DFT results

1. NiCr$_2$S$_4$ in Fd-3m, cubic: DFT (r2SCAN) electric field gradient asymmetry η at the sulfur nucleus 0.00, S quadrupolar coupling constant C$_Q$ (absolute value) 4.01 MHz, highest pure quadrupole resonance frequency of sulfur 2.01 MHz
2. InCr$_2$S$_4$ in Fd-3m, cubic: DFT (r2SCAN) electric field gradient asymmetry η at the sulfur nucleus 0.00, S quadrupolar coupling constant C$_Q$ (absolute value) 11.4 MHz, highest pure quadrupole resonance frequency of sulfur 5.72 MHz